First-principles data

r2SCAN meta-GGA run on α-Al2O3, C dopant on an Al site (CAl), net magnetization 0 μB (q = -1), 1 μB (q = -2), metastable geometry for q = -1 (remark: it has rearranged away from the named sites; one charge is never the lowest (negative U); such energies were too low in their lab check) finished: Eem for electron capture at q = -1 (vertical, if radiative) = 0.26 eV, vertical excitation energy from the defect level to the CBM, initial charge state -2 = 4.71 eV, vertical transition energy for radiative hole capture, initial charge state -2 = 2.44 eV, vertical valence-band-to-defect transition energy, initial charge -1 = 6.89 eV
HISS run on 4H-SiC, C-site vacancy paired with the H interstitial (V_C–H_i), at the k site of the C sublattice, magnetization 1 μB (charge state +2) and 0 μB (charge state +1), metastable geometry in charge state +2 (remark: one charge is never the lowest (negative U); such values missed their lab check) finished: Eem for electron capture at q = +2 (vertical, if radiative) = 1.83 eV, vertical excitation energy from the defect level to the CBM, initial charge state +1 = 3.63 eV, vertical transition energy for radiative hole capture, initial charge state +1 = 0.06 eV, vertical valence-band-to-defect transition energy, initial charge +2 = 1.85 eV
HISS run on diamond cubic Si in Fd-3m, As on Si's site next to interstitial N, net spin 1 μB at charge +1 and 0 μB at charge 0 (remark: one charge is never the lowest (negative U); such values missed their lab check) finished: Eem for electron capture at q = +1 (vertical, if radiative) = 0.63 eV, vertical valence-band-to-defect transition energy, initial charge +1 = 0.79 eV
r2SCAN meta-GGA run on monoclinic HfO2, Nb dopant on a Hf site paired with a Si dopant on a Hf site (NbHf–SiHf), overall spin moment 1 μB when the defect charge is +2, 0 μB when it is +1 (remark: the same atoms are lower as another defect; one charge would lose its carrier to a band; such energies were too low in their lab check) finished: Eem for electron capture at q = +2 (vertical, if radiative) = 3.49 eV
HISS run on HfZrO4 in Pc, Sc on Hf's site next to a vacancy of O, on the O site with 2 Hf + 2 Zr neighbours at a mean 2.19 Å, net spin 1 μB at charge -2 and 0 μB at charge -3, in a metastable form at charge -3 (remark: the pair isn't bound at some charges; the host also self-traps holes; such values missed their lab check) finished: vertical transition energy for radiative hole capture, initial charge state -3 = 5.51 eV
DD-r²SCAN run on hexagonal GaN, As dopant on a N site paired with a N interstitial (As_N–N_i), overall spin moment 1 μB when the defect charge is +2, 0 μB when it is +1 (remark: it has rearranged away from the named sites; one charge is never the lowest (negative U); the pair isn't bound at some charges; such values missed their lab check) finished: Eem for electron capture at q = +2 (vertical, if radiative) = 1.67 eV, vertical excitation energy from the defect level to the CBM, initial charge state +1 = 2.94 eV, vertical transition energy for radiative hole capture, initial charge state +1 = 0.75 eV, vertical valence-band-to-defect transition energy, initial charge +2 = 2.02 eV